compound  space group  system  theory  remark  result
PbGe10C3  Imm2  -  GFN1-xTB (tight binding)  -  near-Fermi-level density of states (DOS, window half-width ≈ 0.4 eV) 0.269 states/eV per atom
Ca$_3$Fe$_2$O$_9$Pb  P-3m1  -  PBEsol  -  near-Fermi-level density of states (DOS, window half-width ≈ 0.4 eV) 0.282 states/eV per atom; spin polarisation near the Fermi level -60.67 %; largest local spin magnetic moment μ$_{spin}$ 2.310 μB
LuNi$_2$Si$_3$  I4/mmm  -  r²SCAN  -  near-Fermi-level density of states (DOS, window half-width ≈ 0.4 eV) 0.442 states/eV per atom
WPt4SSe9  P3m1  -  rev-vdW-DF2  -  near-Fermi-level density of states (DOS, window half-width ≈ 0.4 eV) 0.336 states/eV per atom
Co$_2$MoNi$_7$W$_2$  C2/m  -  HSE12s  -  near-Fermi-level density of states (DOS, window half-width ≈ 0.4 eV) 0.661 states/eV per atom
Ta3VMn4Co8  Pm-3m  +1.5% biaxial strain in the (111) plane, other dimensions held  PBEsol  -  near-Fermi-level density of states (DOS, window half-width ≈ 0.4 eV) 0.752 states/eV per atom; spin polarisation near the Fermi level 28.03 %; largest local spin magnetic moment μ$_{spin}$ 3.282 μB; strain energy per atom 8.581 meV per atom; average in-plane stress (σ$_{xx}$ + σ$_{yy}$)/2 (tensile > 0) 7.174 GPa
ordered Sn$_{0.25}$Si$_{0.75}$Pb$_2$  P3m1  -  r²SCAN  -  near-Fermi-level density of states (DOS, window half-width ≈ 0.4 eV) 0.479 states/eV per atom
CCr$_4$Ge$_2$N  P-3m1  spins ferromagnetic  PBEsol  -  near-Fermi-level density of states (DOS, window half-width ≈ 0.4 eV) 0.964 states/eV per atom; spin polarisation near the Fermi level 2.40 %; largest local spin magnetic moment μ$_{spin}$ 0.328 μB
Cu9In2Ge  P4/mmm  +1% biaxial strain in the (110) plane  BEEF-vdW  -  near-Fermi-level density of states (DOS, window half-width ≈ 0.4 eV) 0.330 states/eV per atom; strain energy per atom 1.513 meV per atom; average in-plane stress (σ$_{xx}$ + σ$_{yy}$)/2 (tensile > 0) 1.710 GPa
Al$_3$C$_2$NTi$_9$  P-3m1  -  rMS-RPBEl  -  near-Fermi-level density of states (DOS, window half-width ≈ 0.4 eV) 0.771 states/eV per atom
AlC$_2$Ti$_3$  P6$_3$/mmc  -  PBEsol  -  near-Fermi-level density of states (DOS, window half-width ≈ 0.4 eV) 0.323 states/eV per atom
S$_4$Se$_3$Sn$_4$Te  P3m1  -  r2SCAN+D3(BJ)  -  near-Fermi-level density of states (DOS, window half-width ≈ 0.4 eV) 0.157 states/eV per atom
Mg5CoS6  C2/m  -  r²SCAN  doubtful: the run may have ended in a false, metastable or unconverged electronic or spin state  near-Fermi-level density of states (DOS, window half-width ≈ 0.4 eV) 0.260 states/eV per atom; spin polarisation near the Fermi level -84.71 %
Co$_4$Ga$_3$V  I4/mmm  -  r²SCAN  -  near-Fermi-level density of states (DOS, window half-width ≈ 0.4 eV) 0.426 states/eV per atom; spin polarisation near the Fermi level 26.06 %; largest local spin magnetic moment μ$_{spin}$ 0.809 μB
NpSi$_2$  C2/c  -  LDA  -  near-Fermi-level density of states (DOS, window half-width ≈ 0.4 eV) 1.921 states/eV per atom; largest local spin magnetic moment μ$_{spin}$ 3.250 μB
C$_{26}$H$_{12}$Cl$_4$GaTe$_{14}$  P2$_1$/m  -  rVV10  doubtful: the average over energy may be far from the value at the Fermi level itself, and can even change the other way  near-Fermi-level density of states (DOS, window half-width ≈ 0.4 eV) 0.073 states/eV per atom
Al$_3$As$_4$Ga$_5$N$_4$  R3m  -  PBEsol  -  near-Fermi-level density of states (DOS, window half-width ≈ 0.4 eV) 0.101 states/eV per atom
NbW  P4/nmm  -  LDA  -  near-Fermi-level density of states (DOS, window half-width ≈ 0.4 eV) 0.671 states/eV per atom
NbO$_8$TaV$_2$  Cmm2  no spin  r2SCAN+rVV10  -  near-Fermi-level density of states (DOS, window half-width ≈ 0.4 eV) 0.564 states/eV per atom
Ge$_2$Ni$_2$U  I4/mmm  +3% biaxial strain in the (100) plane, other dimensions held  SCAN+rVV10  -  near-Fermi-level density of states (DOS, window half-width ≈ 0.4 eV) 1.745 states/eV per atom; largest local spin magnetic moment μ$_{spin}$ 2.351 μB
HfZr2Ni4Ge4  Immm  -  BEEF-vdW  -  near-Fermi-level density of states (DOS, window half-width ≈ 0.4 eV) 0.447 states/eV per atom
Ag$_2$AuPdSn$_2$  P4/nmm  -  HSEsol  -  near-Fermi-level density of states (DOS, window half-width ≈ 0.4 eV) 0.275 states/eV per atom
AuBiSn  P-43m  -  TM  doubtful  near-Fermi-level density of states (DOS, window half-width ≈ 0.4 eV) 0.499 states/eV per atom
Al$_2$B$_6$Zn  P6/mmm  P6/mmm order with 50% unlike pairs  HSE12s  -  near-Fermi-level density of states (DOS, window half-width ≈ 0.4 eV) 0.085 states/eV per atom
Fe6In2SnSb  P-6m2  spins ferromagnetic  EV93  -  near-Fermi-level density of states (DOS, window half-width ≈ 0.4 eV) 0.844 states/eV per atom; spin polarisation near the Fermi level -53.28 %; largest local spin magnetic moment μ$_{spin}$ 2.682 μB
GaHf$_4$O$_8$  F-43m  -1.5% biaxial strain in the (001) plane, other dimensions held  HSE03  -  near-Fermi-level density of states (DOS, window half-width ≈ 0.4 eV) 0.205 states/eV per atom; strain energy per atom 5.483 meV per atom; average in-plane stress (σ$_{xx}$ + σ$_{yy}$)/2 (tensile > 0) -3.966 GPa
Nb3Ru6Ti2Al  Immm  -  r²SCAN  doubtful: the average over energy may be far from the value at the Fermi level itself, and can even change the other way  near-Fermi-level density of states (DOS, window half-width ≈ 0.4 eV) 0.790 states/eV per atom
Cu$_5$MgS$_5$Se  P3m1  +1.5% biaxial strain in the (0001) plane, other dimensions held  r²SCAN  -  near-Fermi-level density of states (DOS, window half-width ≈ 0.4 eV) 0.697 states/eV per atom; strain energy per atom 4.361 meV per atom; average in-plane stress (σ$_{xx}$ + σ$_{yy}$)/2 (tensile > 0) 2.623 GPa
Fe5Ru4Si3  Imm2  -  optPBE-vdW  -  near-Fermi-level density of states (DOS, window half-width ≈ 0.4 eV) 0.752 states/eV per atom; spin polarisation near the Fermi level 22.77 %; largest local spin magnetic moment μ$_{spin}$ 2.746 μB
Ca$_3$N$_6$W$_2$  I4/mmm  +1% biaxial strain in the (001) plane  HSE06  -  near-Fermi-level density of states (DOS, window half-width ≈ 0.4 eV) 0.049 states/eV per atom
SSe$_7$TaW$_3$  P3m1  -1.5% uniaxial strain along [11-20], other dimensions held  r2SCAN+D3(BJ)  -  near-Fermi-level density of states (DOS, window half-width ≈ 0.4 eV) 0.199 states/eV per atom; strain energy per atom 3.022 meV per atom; σ$_{uniaxial}$ (tensile > 0) -3.120 GPa
HfInRhRu  P4/nmm  -  LAK  doubtful  near-Fermi-level density of states (DOS, window half-width ≈ 0.4 eV) 0.193 states/eV per atom